Within rev-vdW-DF2, Mo substituting for one Co atom in the top layer of Co/Si-terminated CoSi2(110) (remark: this method missed its lab check on pure metals) is found to have a substitution energy of Mo for Co relative to solid Mo and ferromagnetic bulk Co of 1.36 eV.
Hf in place of one Ru atom 4.2 Å below the Al/Ru-terminated RuAl(110) surface was studied in rev-vdW-DF2 (remark: this method missed its lab check on pure metals), where its Hf_Ru defect formation energy with chemical potentials from solid Hf and solid Ru equals 0.21 eV.